First-principles data

* R3m-phase InGaZnO₄ doped on the In site at Ti/(Ti + In) = 11.1 at.% (1.4×10²¹ Ti atoms/cm³), crystal with Ga and Zn in separate layers, periodic array of neutral dopants, at the undoped r2SCAN lattice, no spin-orbit coupling: TASK on r²SCAN geometries (remark: not checked against measurements; dopant states pin the Fermi level, so the carrier count is an estimate) mean energy of the third-lowest majority-spin Ti d level in the conduction band (above the valence band edge) 6.19 eV, bottom of the third-lowest majority-spin Ti d level in the conduction band (above the valence band edge) 5.76 eV, top of the third-lowest majority-spin Ti d level in the conduction band (above the valence band edge) 6.63 eV, filling of the third-lowest majority-spin Ti d level in the conduction band 0.0 %, share on Ti of the third-lowest majority-spin Ti d level in the conduction band 45 %